First-principles data

## ordered Ba0.8Sr0.2Mg [P4/mmm]
r2SCAN results
σ_abs/V for a small spherical nanoparticle in water at λ = 400–700 nm: 29 μm²/μm³
σ_abs/V for a small spherical nanoparticle in water at λ = 700–1350 nm: 11 μm²/μm³

## AcPt2Si2 [P4/nmm]
r2SCAN results
σ_abs/V for a small spherical nanoparticle in water at λ = 400–700 nm: 22 μm²/μm³
σ_abs/V for a small spherical nanoparticle in water at λ = 700–1350 nm: 7.3 μm²/μm³

## Ca2NiAu3Ga4 [P-4m2]
r2SCAN results
σ_abs/V for a small spherical nanoparticle in water at λ = 400–700 nm: 24 μm²/μm³
σ_abs/V for a small spherical nanoparticle in water at λ = 700–1350 nm: 4.5 μm²/μm³

## Pt2Ga2Bi [I4/mmm]
r2SCAN results
σ_abs/V for a small spherical nanoparticle in water at λ = 400–700 nm: 16 μm²/μm³
σ_abs/V for a small spherical nanoparticle in water at λ = 700–1350 nm: 3.5 μm²/μm³

## YPdAs [P63mc]
r2SCAN results
σ_abs/V for a small spherical nanoparticle in water at λ = 400–700 nm: 13 μm²/μm³
σ_abs/V for a small spherical nanoparticle in water at λ = 700–1350 nm: 1.1 μm²/μm³

## Mg5RhAu2 [Pbam]
r2SCAN results
σ_abs/V for a small spherical nanoparticle in water at λ = 400–700 nm: 17 μm²/μm³
σ_abs/V for a small spherical nanoparticle in water at λ = 700–1350 nm: 3.1 μm²/μm³

## Hf2ZrCu4Si4 [Immm]
r2SCAN results
σ_abs/V for a small spherical nanoparticle in water at λ = 400–700 nm: 10 μm²/μm³
σ_abs/V for a small spherical nanoparticle in water at λ = 700–1350 nm: 5.4 μm²/μm³

## HfIrCuIn [F-43m]
r2SCAN results
σ_abs/V for a small spherical nanoparticle in water at λ = 400–700 nm: 11 μm²/μm³
σ_abs/V for a small spherical nanoparticle in water at λ = 700–1350 nm: 7.0 μm²/μm³

## PrPd2Si [Pnma]
r2SCAN results
σ_abs/V for a small spherical nanoparticle in water at λ = 400–700 nm: 17 μm²/μm³
σ_abs/V for a small spherical nanoparticle in water at λ = 700–1350 nm: 4.6 μm²/μm³

## ZnGa2Sn2 [P4/mbm]
r2SCAN results
σ_abs/V for a small spherical nanoparticle in water at λ = 400–700 nm: 6.8 μm²/μm³
σ_abs/V for a small spherical nanoparticle in water at λ = 700–1350 nm: 1.0 μm²/μm³

## La3YAs4 [Cmmm]
r2SCAN+rVV10 results
σ_abs/V for a small spherical nanoparticle in water at λ = 400–700 nm: 10 μm²/μm³
σ_abs/V for a small spherical nanoparticle in water at λ = 700–1350 nm: 4.4 μm²/μm³

## Y2Pd4InSn3 [P-4m2]
r2SCAN results
σ_abs/V for a small spherical nanoparticle in water at λ = 400–700 nm: 24 μm²/μm³
σ_abs/V for a small spherical nanoparticle in water at λ = 700–1350 nm: 6.7 μm²/μm³

## Ba2AgGa7 [P-4m2]
r2SCAN results
σ_abs/V for a small spherical nanoparticle in water at λ = 400–700 nm: 13 μm²/μm³
σ_abs/V for a small spherical nanoparticle in water at λ = 700–1350 nm: 5.6 μm²/μm³

## Pd8Ge [I4/mmm]
r2SCAN results
σ_abs/V for a small spherical nanoparticle in water at λ = 400–700 nm: 17 μm²/μm³
σ_abs/V for a small spherical nanoparticle in water at λ = 700–1350 nm: 3.5 μm²/μm³

## YbB12 [Fm-3m]
r2SCAN results
σ_abs/V for a small spherical nanoparticle in water at λ = 400–700 nm: 13 μm²/μm³
σ_abs/V for a small spherical nanoparticle in water at λ = 700–1350 nm: 8.8 μm²/μm³

## LaIr2SnGe [P4/nmm]
r2SCAN results
σ_abs/V for a small spherical nanoparticle in water at λ = 400–700 nm: 18 μm²/μm³
σ_abs/V for a small spherical nanoparticle in water at λ = 700–1350 nm: 6.1 μm²/μm³

## Mn2PdPt [I4/mmm]
r2SCAN results
σ_abs/V for a small spherical nanoparticle in water at λ = 400–700 nm: 9.7 μm²/μm³
σ_abs/V for a small spherical nanoparticle in water at λ = 700–1350 nm: 1.7 μm²/μm³

## Ba2In2Sn5 [P4/mmm]
r2SCAN results
σ_abs/V for a small spherical nanoparticle in water at λ = 400–700 nm: 15 μm²/μm³
σ_abs/V for a small spherical nanoparticle in water at λ = 700–1350 nm: 3.2 μm²/μm³

## SrIrSn [C2/m]
r2SCAN results
σ_abs/V for a small spherical nanoparticle in water at λ = 400–700 nm: 19 μm²/μm³
σ_abs/V for a small spherical nanoparticle in water at λ = 700–1350 nm: 5.9 μm²/μm³

## TiWSi [Pnma]
r2SCAN results
σ_abs/V for a small spherical nanoparticle in water at λ = 400–700 nm: 12 μm²/μm³
σ_abs/V for a small spherical nanoparticle in water at λ = 700–1350 nm: 4.8 μm²/μm³

## Ti2Ta2Ir [I4/mmm]
r2SCAN results
σ_abs/V for a small spherical nanoparticle in water at λ = 400–700 nm: 14 μm²/μm³
σ_abs/V for a small spherical nanoparticle in water at λ = 700–1350 nm: 3.5 μm²/μm³

## NiSn2 [P-1]
r2SCAN results
σ_abs/V for a small spherical nanoparticle in water at λ = 400–700 nm: 13 μm²/μm³
σ_abs/V for a small spherical nanoparticle in water at λ = 700–1350 nm: 3.6 μm²/μm³

## Ca2Rh [C2/m]
r2SCAN results
σ_abs/V for a small spherical nanoparticle in water at λ = 400–700 nm: 24 μm²/μm³
σ_abs/V for a small spherical nanoparticle in water at λ = 700–1350 nm: 7.4 μm²/μm³

## Ca2RhPt4Ge3 [P-4m2]
r2SCAN results
σ_abs/V for a small spherical nanoparticle in water at λ = 400–700 nm: 21 μm²/μm³
σ_abs/V for a small spherical nanoparticle in water at λ = 700–1350 nm: 5.5 μm²/μm³

## HfAu4Al3 [R-3m]
r2SCAN results
σ_abs/V for a small spherical nanoparticle in water at λ = 400–700 nm: 13 μm²/μm³
σ_abs/V for a small spherical nanoparticle in water at λ = 700–1350 nm: 4.5 μm²/μm³

## KHg [P-1]
r2SCAN results
σ_abs/V for a small spherical nanoparticle in water at λ = 400–700 nm: 42 μm²/μm³
σ_abs/V for a small spherical nanoparticle in water at λ = 700–1350 nm: 12 μm²/μm³

## Zr10Ga6C [P-31m]
r2SCAN results
σ_abs/V for a small spherical nanoparticle in water at λ = 400–700 nm: 16 μm²/μm³
σ_abs/V for a small spherical nanoparticle in water at λ = 700–1350 nm: 5.8 μm²/μm³

## Sr2RhCu6Zn [C2/m]
r2SCAN results
σ_abs/V for a small spherical nanoparticle in water at λ = 400–700 nm: 20 μm²/μm³
σ_abs/V for a small spherical nanoparticle in water at λ = 700–1350 nm: 5.5 μm²/μm³

## Y2Co2SnC [Immm]
r2SCAN results
σ_abs/V for a small spherical nanoparticle in water at λ = 400–700 nm: 22 μm²/μm³
σ_abs/V for a small spherical nanoparticle in water at λ = 700–1350 nm: 7.0 μm²/μm³

## MgPd3Au2 [Cmmm]
r2SCAN results
σ_abs/V for a small spherical nanoparticle in water at λ = 400–700 nm: 21 μm²/μm³
σ_abs/V for a small spherical nanoparticle in water at λ = 700–1350 nm: 5.8 μm²/μm³

## HfZrPd [P4/nmm]
r2SCAN results
σ_abs/V for a small spherical nanoparticle in water at λ = 400–700 nm: 14 μm²/μm³
σ_abs/V for a small spherical nanoparticle in water at λ = 700–1350 nm: 4.2 μm²/μm³

## Th2B2C3 [Pnnm]
r2SCAN results
σ_abs/V for a small spherical nanoparticle in water at λ = 400–700 nm: 15 μm²/μm³
σ_abs/V for a small spherical nanoparticle in water at λ = 700–1350 nm: 8.0 μm²/μm³